First-principles data

| Compound | Functional | Remark | Standard deviation over sites of the Fermi level at which charge states +1 and -1 have equal formation energy [eV] |
|---|---|---|---|
| substitutional chlorine impurity (Cl_O) in amorphous InGaZnO4 prepared by melt quenching at 3 K/ps | DD-PBE0 | a learned potential made the glass; not checked against measurements; some of its traps are shallow in r2SCAN, and may ionise in a larger cell | 0.11 |